Within transition-state theory on rev-vdW-DF2//r²SCAN+rVV10, bis(cyclopentadienyl)ruthenium adsorbed on a full inhibitor layer of pyridine (bound by pyridine → C5H4N* + ½ H2; 4.7 per nm²), less one molecule per cell, on clean copper (111) surface (supercell area of 1.48 nm²) (remark: not checked against measurements; with estimated vibrations) is found to have a molecular desorption activation energy from the local Arrhenius slope at 250 °C of 0.41 eV, a log10 of the molecular desorption rate constant in s⁻¹ at 150 °C of 11.3, a log10 of the molecular desorption rate constant in s⁻¹ at 250 °C of 12.3 and a log10 of the molecular desorption rate constant in s⁻¹ at 350 °C of 12.9. Within transition-state theory on r²SCAN+rVV10, bis(ethylcyclopentadienyl)ruthenium adsorbed on a full inhibitor layer of (dimethylamino)trimethylsilane (bound by SiMe3(NMe2) + H* → SiC3H9* + C2H7N; 2.5 per nm²) on amorphous HfO2 surface with an OH density of 6.7 nm⁻² (supercell area of 1.19 nm²) (remark: not checked against measurements; one patch of a glass that a learned potential made; with estimated vibrations) is found to have a molecular desorption activation energy from the local Arrhenius slope at 250 °C of 0.78 eV, a log10 A (s⁻¹), molecular desorption, 250 °C of 18.2, a log10 of the molecular desorption rate constant in s⁻¹ at 150 °C of 8.9, a log10 of the molecular desorption rate constant in s⁻¹ at 250 °C of 10.7 and a log10 of the molecular desorption rate constant in s⁻¹ at 350 °C of 11.9. Within transition-state theory on r²SCAN+rVV10, MoCl5 adsorbed on a full inhibitor layer of 1-hexene (bound by BuCHCH2 → C6H11* + ½ H2; 3.4 per nm²), less one molecule per cell, on clean tungsten (110) surface (supercell area of 1.48 nm²) (remark: not checked against measurements; with estimated vibrations) is found to have a molecular desorption activation energy from the local Arrhenius slope at 400 °C of 2.64 eV, a log10 A (s⁻¹), molecular desorption, 400 °C of 18.7, a log10 of the molecular desorption rate constant in s⁻¹ at 250 °C of -6.8, a log10 of the molecular desorption rate constant in s⁻¹ at 400 °C of -1.1 and a log10 of the molecular desorption rate constant in s⁻¹ at 550 °C of 2.5. Within transition-state theory on optB88-vdW//r²SCAN+rVV10, MoCl5 adsorbed on a full inhibitor layer of CF3C2H4SH (bound by CF3C2H4SH + OH* → C3H4SF3* + H2O; 2.7 per nm²) on amorphous Al2O3 with 7.2 OH per nm² (1.11 nm² cell) (remark: not checked against measurements; one patch of a glass that a learned potential made; the slab has a lower form; with estimated vibrations) is found to have a molecular desorption activation energy from the local Arrhenius slope at 400 °C of 1.90 eV, a log10 of the molecular desorption rate constant in s⁻¹ at 250 °C of 1.1, a log10 of the molecular desorption rate constant in s⁻¹ at 400 °C of 5.2 and a log10 of the molecular desorption rate constant in s⁻¹ at 550 °C of 7.8. Within transition-state theory on optB88-vdW//r²SCAN+rVV10, RuO4 adsorbed on β-Si3N4(0001) with 6.0 OH and 6.0 NH per nm² (1.50 nm² cell) (remark: not checked against measurements; the slab has a lower form) is found to have a molecular desorption activation energy from the local Arrhenius slope at 250 °C of 0.36 eV, a log10 of the molecular desorption rate constant in s⁻¹ at 150 °C of 11.1, a log10 of the molecular desorption rate constant in s⁻¹ at 250 °C of 11.9, a log10 of the molecular desorption rate constant in s⁻¹ at 350 °C of 12.5 and a log10 of the molecular desorption rate constant in s⁻¹ at 450 °C of 12.8. Tricarbonyl(trimethylenemethane)ruthenium adsorbed on a full inhibitor layer of (dimethylamino)trimethylsilane (bound by SiMe3(NMe2) + H* → SiC3H9* + C2H7N; 2.8 per nm²), less one molecule per cell, on amorphous SiO2 surface with an OH density of 4.1 nm⁻² (supercell area of 1.45 nm²) was studied in transition-state theory on HSE06-D3(BJ)//r²SCAN+rVV10 (remark: not checked against measurements; one patch of a glass that a learned potential made; the slab has a lower form; with estimated vibrations), where its molecular desorption activation energy from the local Arrhenius slope at 250 °C equals 0.53 eV, its log10 of the molecular desorption rate constant in s⁻¹ at 150 °C equals 11.2 and its log10 of the molecular desorption rate constant in s⁻¹ at 250 °C equals 12.4. Bis(cyclopentadienyl)dimethylhafnium adsorbed on TiN(111) ending in a complete oxygen layer at the would-be nitrogen sites, with every third O atom bonded to H (supercell area of 0.93 nm²) was studied in transition-state theory on r²SCAN+rVV10 (remark: not checked against measurements), where its molecular desorption activation energy from the local Arrhenius slope at 250 °C equals 0.89 eV, its log10 A (s⁻¹), molecular desorption, 250 °C equals 18.1, its log10 of the molecular desorption rate constant in s⁻¹ at 150 °C equals 7.5, its log10 of the molecular desorption rate constant in s⁻¹ at 250 °C equals 9.5, its log10 of the molecular desorption rate constant in s⁻¹ at 350 °C equals 10.9 and its log10 of the molecular desorption rate constant in s⁻¹ at 450 °C equals 11.8. Tricarbonyl(trimethylenemethane)ruthenium adsorbed on a full inhibitor layer of aniline (bound by aniline → C6H6N* + H*; 2.7 per nm²), less one molecule per cell, on bare Pnma-NiSi(010) (b < a, c) (supercell area of 1.13 nm²) was studied in transition-state theory on optB88-vdW//r²SCAN+rVV10 (remark: not checked against measurements; the slab has a lower form; with estimated vibrations), where its molecular desorption activation energy from the local Arrhenius slope at 250 °C equals 0.90 eV, its log10 of the molecular desorption rate constant in s⁻¹ at 150 °C equals 6.8, its log10 of the molecular desorption rate constant in s⁻¹ at 250 °C equals 8.9 and its log10 of the molecular desorption rate constant in s⁻¹ at 350 °C equals 10.2. HfCl4 adsorbed on a full inhibitor layer of benzotriazole (bound by benzotriazole → C6H5N3*; 1.9 per nm²) on clean ruthenium (0001) surface (supercell area of 1.57 nm²) was studied in transition-state theory on optB88-vdW//r²SCAN+rVV10 (remark: not checked against measurements; with estimated vibrations), where its molecular desorption activation energy from the local Arrhenius slope at 250 °C equals 2.24 eV, its log10 of the molecular desorption rate constant in s⁻¹ at 150 °C equals -9.1, its log10 of the molecular desorption rate constant in s⁻¹ at 250 °C equals -4.0 and its log10 of the molecular desorption rate constant in s⁻¹ at 350 °C equals -0.5. HfCl4 adsorbed on a full inhibitor layer of butylphosphonic acid (bound by BuPO3H2 → PC4H10O3* + H*; 3.8 per nm²), less one molecule per cell, on bare TiSi2 (C54) (001) (supercell area of 1.57 nm²) was studied in transition-state theory on optB88-vdW//r²SCAN+rVV10 (remark: not checked against measurements; the slab has a lower form; with estimated vibrations), where its molecular desorption activation energy from the local Arrhenius slope at 250 °C equals 1.85 eV, its log10 of the molecular desorption rate constant in s⁻¹ at 150 °C equals -4.4, its log10 of the molecular desorption rate constant in s⁻¹ at 250 °C equals -0.2 and its log10 of the molecular desorption rate constant in s⁻¹ at 350 °C equals 2.7. Within transition-state theory on rev-vdW-DF2//r²SCAN+rVV10, (ethylcyclopentadienyl)(pyrrolyl)ruthenium adsorbed on W native oxide, modeled as a-WO3 with 4.1 OH/nm² (supercell area of 1.46 nm²) (remark: not checked against measurements; one patch of a glass that a learned potential made) is found to have a molecular desorption activation energy from the local Arrhenius slope at 250 °C of 1.20 eV, a log10 of the molecular desorption rate constant in s⁻¹ at 150 °C of 4.5, a log10 of the molecular desorption rate constant in s⁻¹ at 250 °C of 7.2, a log10 of the molecular desorption rate constant in s⁻¹ at 350 °C of 9.1 and a log10 of the molecular desorption rate constant in s⁻¹ at 450 °C of 10.4. HfCl4 adsorbed on a full inhibitor layer of acetic acid (bound by AcOH + OH* → C2H3O2* + H2O; 4.1 per nm²), less one molecule per cell, on amorphous TiO2 with 4.1 OH per nm² (1.46 nm² cell) was studied in transition-state theory on ωB97M-V//r²SCAN+rVV10 (remark: not checked against measurements; one patch of a glass that a learned potential made; with estimated vibrations), where its molecular desorption activation energy from the local Arrhenius slope at 250 °C equals 1.26 eV, its log10 of the molecular desorption rate constant in s⁻¹ at 150 °C equals 2.4, its log10 of the molecular desorption rate constant in s⁻¹ at 250 °C equals 5.2 and its log10 of the molecular desorption rate constant in s⁻¹ at 350 °C equals 7.2. Bis(cyclopentadienyl)dihydridomolybdenum adsorbed on a full inhibitor layer of acetylacetone (enol) (bound by Hacac → C5H7O2* + ½ H2; 3.3 per nm²) on clean molybdenum (110) surface (supercell area of 1.54 nm²) was studied in transition-state theory on optB88-vdW//r²SCAN+rVV10 (remark: not checked against measurements; with estimated vibrations), where its molecular desorption activation energy from the local Arrhenius slope at 250 °C equals 0.62 eV, its log10 of the molecular desorption rate constant in s⁻¹ at 150 °C equals 9.6, its log10 of the molecular desorption rate constant in s⁻¹ at 250 °C equals 11.1 and its log10 of the molecular desorption rate constant in s⁻¹ at 350 °C equals 12.0.